Simulation summary

We ran HSE06 (partly with r²SCAN force constants) + T-matrix and Boltzmann transport on an Y-on-Si substitution (Y$_{\mathrm{Si}}$) in 4H-SiC [P6$_{3}$mc] (4H polytype, quasicubic silicon site, -1 charge state, defect density 1 × 10²⁰ cm⁻³, without phonon-electron scattering) (remark: the same calculation in r2SCAN missed its lab check on dopants that give free carriers; the defect's scattering is probably a little low; from a small supercell, whose images affect the defect strongly) and found that its lattice thermal conductivity at 300 K (perpendicular to c) is 171 W/(m K) and its lattice thermal conductivity at 300 K (along c) is 146 W/(m K).
We ran rev-vdW-DF2 on the reaction MoNCl3* → MoNCl2* + Cl* on Mo/N-terminated β-Mo2N(001) and found that its Mo-Cl distance in the transition state (breaking bond) is 3.34 Å, its magnitude of the transition state's imaginary frequency (rigid slab) is 74 cm-1, its net Bader charge on the adsorbate in the transition state is -1.49 e and its zero-point correction to the forward barrier is -0.01 eV.
We ran HSE06 ΔSCF on r²SCAN geometries on an O atom (neighbours Ga at 1.84 Å (which has 4 O), Ga at 1.90 Å (5 O), Ga at 2.00 Å (5 O)) in amorphous oxide of In and Ga in the atomic ratio 1:5 (pristine structure from quench run 2) (remark: not checked against measurements; a learned potential made the glass) and found that its core-level O 1s binding-energy shift (relative to its element's mean in the defect-free film) is 0.00 eV.
We ran ωB97M-V/SMD//B3LYP-D4 on the intermediate in the aqueous cleavage of the Si-O bond of Si(CH3)2F-OSiH3 (a cluster model of a low-k organosilicate) by H3PO4 (3 further explicit waters, etchant at 1 mol/L, associative path; at this point: adduct) and found that its Si-O Wiberg bond order (bond to the leaving group) is 0.64, its intrinsic atomic orbital charge on the central Si is 1.70 e and its intrinsic atomic orbital charge on the leaving O is -0.98 e.
When an O atom (of a hydroxyl; neighbours In at 2.25 Å (which has 5 O), In at 2.30 Å (6 O), In at 2.35 Å (6 O); H at 0.996 Å; 1.0 Å from the defect) at interstitial H (charge +1; as a hydroxyl; nearest metals In at 2.6 Å, In at 2.6 Å, In at 2.9 Å, In at 3.0 Å and In at 3.2 Å) in In$_{2}$O$_{3}$ in the amorphous phase is calculated with r2SCAN (remark: not checked against measurements; a learned potential made the glass; without the cell's charged background, about 0.2 eV higher per unit of positive charge; with the core hole its sign may differ), the initial-state O 1s binding-energy shift (relative to its element's mean in the defect-free film) is 0.83 eV and the initial-state O 1s binding-energy shift (relative to the same atom without the defect) is 1.20 eV.
We ran HSE06-D3(BJ)//r²SCAN+rVV10 on the reaction O-SiH2I* + H → O-SiH2* + HI (ligand's removal by a hydrogen atom; following O-H* + SiH2I2 → O-SiH2I* + HI; the grafted Si is bonded to one O of the surface) on OH-terminated α-cristobalite SiO$_{2}$(101) with 4.9 OH nm⁻² as single silanols (slab area 1.63 nm² per cell) (remark: not checked against measurements; no other adsorption site was searched) and found that its adsorption energy before reaction (negative if bound) is 0.03 eV.
When InPd$_{3}$ [Pm-3m] ((001) single crystal, in-plane transport perpendicular to [100], fully diffuse surface scattering (p = 0)) is calculated with r²SCAN + a Boltzmann size-effect model (remark: not checked against measurements; its bulk resistivity comes from a calculation that missed its lab check), the thin-film resistivity at 295 K (5 nm thick) is 21.9 μΩ cm, the thin-film resistivity at 295 K (10 nm thick) is 16.1 μΩ cm and the thin-film resistivity at 295 K (20 nm thick) is 12.9 μΩ cm.
When perovskite SrHfO$_{3}$ with 1 Ga_Hf and 1 Nb_Hf substitutions in 8 formula units (zero-stress geometry in P-1, lowest-energy atomic arrangement found, axes chosen so that a$_{pc}$ ≤ b$_{pc}$ ≤ c$_{pc}$) is calculated with LDA (remark: the same calculation in PBEsol on the r2SCAN+rVV10 structure missed its lab check), the optical permittivity along a is 4.58, the optical permittivity along b is 4.59 and the optical permittivity along c is 4.57.
When polar orthorhombic (space group No. 29, Pca2_1) ZrO$_{2}$ containing Mo on 12.5% of cation sites and compensating cation-site vacancies on 6.25% of cation sites (stress-free, single Zr$_{26}$Mo$_{4}$O$_{64}$ special quasirandom structure, collective polarization reversal through the nonpolar tetragonal intermediate) is calculated with PBEsol (remark: not checked against measurements; the tetragonal structure is distorted), the switching barrier is 88.4 meV per formula unit, the energy of the reversed state relative to the start, with the dopants left in place is 48.7 meV per formula unit and the spontaneous polarization (half the charge switched along c) is 41.4 μC/cm².
We ran r²SCAN+rVV10 on CO$_{2}$ adsorbed on an amorphous Si$_{3}$N$_{4}$ surface carrying 4.3 NH$_{2}$ and 4.3 NH groups per nm² (adsorbed as the whole molecule, 0.86 per square nanometre) (remark: not checked against measurements; one small patch, and a learned potential made the glass; the surface is metastable, as it has a lower form; at best metastable, as a reacted form is lower in r2SCAN+rVV10) and found that its adsorption energy (negative if bound) is -0.46 eV.
We ran HSE06 on a defect pair of N at a substitutional site and an O interstitial defect (N$_{\mathrm{Si}}$–O$_{\mathrm{i}}$) in diamond cubic Si (charge 0, spin 1/2, about C1 symmetry, nucleus: Si with 4 Si at 2.35 to 2.36 Å, 3.73 Å from the atom with the most spin) (remark: the isotropic part lacks core polarization) and found that its principal ²⁹Si hyperfine value (smallest in size) is -28.8 MHz, its principal ²⁹Si hyperfine value (middle in size) is -30.2 MHz and its principal ²⁹Si hyperfine value (largest in size) is -41.3 MHz.
We ran PBE0-D3(BJ)/SMD//B3LYP-D4 on the aqueous cleavage of the Si-O bond of Si(OH)2-O in the ring Si(OH)2O(SiH2O)2 (a cluster model of strained SiO2) by H3PO4 (3 further explicit waters, etchant at 1 mol/L, associative path) (remark: this method missed its lab check) and found that its Gibbs energy of the reactant complex relative to the separated reactants (25 °C) is 10.4 kJ/mol, its Gibbs energy of the first transition state relative to the separated reactants (Si-O forms, 25 °C) is 64.9 kJ/mol, its Gibbs energy of the first intermediate relative to the separated reactants (adduct, 25 °C) is 47.6 kJ/mol, its Gibbs energy of the second transition state relative to the separated reactants (H transfer, 25 °C) is 54.4 kJ/mol, its Gibbs energy of the second intermediate relative to the separated reactants (adduct, 25 °C) is 49.5 kJ/mol and its Gibbs energy of the third transition state relative to the separated reactants (Si-O breaks and 2 H transfers, 25 °C) is 69.3 kJ/mol.
We ran r²SCAN+rVV10 on Y-doped wurtzite ZnO with Y on 8.33% of cation sites and charge-compensating vacancies on 4.17% of cation sites (no applied stress, one SQS realization with cell contents Zn$_{42}$Y$_{4}$O$_{48}$) and found that its mean Bader charge of Zn is 1.28 e, its mean Bader charge of Y is 2.21 e and its mean Bader charge of O is -1.30 e.
We ran RPBE//rev-vdW-DF2 on the Al(CH$_{3}$)Cl* fragmentation step giving AlCl* + CH$_{3}$* on a RhAl(110) slab with an Al/Rh mixed termination (remark: this method puts whole depositions too far uphill) and found that its reaction energy (each species adsorbed separately) is 0.16 eV.
We ran r²SCAN with semicore states on a Ga atom (bonded to 5 O at 1.89 to 1.99 Å) in amorphous InGaZnO$_{4}$ quenched at 270 K/ps (pristine structure from quench run 4) (remark: such values missed their lab check; a learned potential made the glass) and found that its quadrupole coupling C_Q of ⁷¹Ga is 15.7 MHz.
We ran r²SCAN ΔSCF on r²SCAN+rVV10 geometries on a C atom (in C2H6Si; bonded to 3 H and Si; one of 2 alike) of reacted SiMe3Cl (split into C2H6Si (on Co), CH3 (on Co) and Cl (on Co)) on clean Co(0001) surface (adsorbate coverage of 1.19 per nm²) (remark: not checked against measurements; other products may be lower) and found that its core-level C 1s binding-energy shift (relative to C bonded to 3 H and Si in gaseous SiMe3Cl, after adding the adsorbate-free surface's work function) is -1.40 eV, its initial-state part of the C 1s shift (relative to C bonded to 3 H and Si in gaseous SiMe3Cl, after adding the adsorbate-free surface's work function) is 0.89 eV and its final-state (screening) part of the C 1s shift (relative to C bonded to 3 H and Si in gaseous SiMe3Cl, after adding the adsorbate-free surface's work function) is -2.29 eV.
We ran HSE06-D3//r²SCAN+rVV10 on HF on unpassivated GaP(110) (adsorbed as the whole molecule, 0.80 per square nanometre) (remark: the same calculation in r2SCAN+rVV10 missed its lab check) and found that its adsorption energy (negative if bound) is -0.58 eV.
When the monoclinic P21/c phase of HfO$_{2}$ with 3.12% of the O atoms removed for charge compensation and 12.5% of the cations replaced by Al, layer by layer, in adjacent cation planes normal to the b axis of the ferroelectric phase (Hf$_{28}$Al$_{4}$O$_{62}$ supercell, zero stress) is calculated with PBEsol, the mean static permittivity (at fixed strain) is 17.3, the lowest principal static permittivity (at fixed strain) is 15.0, the middle principal static permittivity (at fixed strain) is 17.9 and the highest principal static permittivity (at fixed strain) is 19.0.
When a freestanding (001)-oriented ZrO$_{2}$ thin film 8 cation layers thick, cut from the ferroelectric orthorhombic Pca2_1 phase (bulk P ∥ c, 2 H$_{2}$O/face taken up in a 27 Å² cell, P+ and P− faces as cut) is calculated with one-shot HSE06 on r²SCAN+rVV10 orbitals and geometries (remark: the same calculation in r2SCAN+rVV10 missed its lab check; the film left that phase as it relaxed, and what it became depends on the search; rough, as the bare film leaves this phase), the energy change from the bare film (per H2O taken up, negative if favorable) is -1.259 eV.
When an Al atom (in CH4AlO; bonded to O and C, and to 2 O of the surface) of the adsorbed product of the step O-AlMe2* + H2O → O-AlMe(OH)* + CH4 (earlier: AlMe3 monomer binds at O-H and loses Me as CH4) on hydroxylated α-Al2O3(0001), with 15.3 bridging OH per nm² (coverage 0.73 per nm²) is calculated with PBEsol ΔSCF on r²SCAN+rVV10 geometries (remark: not checked against measurements; the product may have lower forms), the core-level Al 2p3/2 binding-energy shift (relative to Al bonded to 3 C in gaseous AlMe3) is -2.13 eV.
When an isolated neutral Be–B atom pair (lowest-lying state found, measured from the free-atom dissociation limit) is calculated with scalar-relativistic LDA (remark: not checked against measurements), the interaction energy (1.2 Å apart) is 2.811 eV, the interaction energy (1.3 Å apart) is 0.788 eV, the interaction energy (1.4 Å apart) is -0.471 eV and the interaction energy (1.5 Å apart) is -1.191 eV.
We ran DD-r²SCAN on a S-on-O substitution (S$_{\mathrm{O}}$) in monoclinic HfO$_{2}$ [P2$_{1}$/c] (O site with 3 Hf ligands, mean bond length 2.08 Å, net spin moment 0 μB when the charge is 0 and 1 μB when it is -1) (remark: the host also self-traps holes; such values missed their lab check) and found that its vertical emission energy if radiative (hole capture at charge -1) is 5.12 eV.
We ran PBEsol on rescaled r²SCAN geometries on the Ti_Al + F_i defect complex in Al$_{2}$Cu [I4/mcm] (θ phase structure, 96-site supercell, 3.23 Å apart, sharing no host neighbours, F beside 2 Al) (remark: not checked against measurements; the interaction reaches far, so further shells and periodic images may matter) and found that its binding energy (positive if they attract) is -0.093 eV.
When an isolated pair of neutral Al and Y atoms (lowest electronic state found, the interaction energy over the bare nuclei's repulsion) is calculated with scalar-relativistic r²SCAN (remark: not checked against measurements), the screening function (1.1 Å apart) is 0.0110, the screening function (1.2 Å apart) is 0.00813, the screening function (1.3 Å apart) is 0.00587, the screening function (1.4 Å apart) is 0.00421, the screening function (1.5 Å apart) is 0.00302 and the screening function (1.6 Å apart) is 0.00216.